{"formula": "ordered ZnS0.5Te0.5", "sg": "P3m1, no. 156", "case": "neutral missing Zn atom (v_Zn) (next to 3 S and 1 Te), 36-site supercell, all Δμ = 0 relative to the elemental phases", "xc": "r2SCAN meta-GGA", "remark": "doubtful: it includes the strain energy of another functional's geometry", "E_f [eV]": 2.08}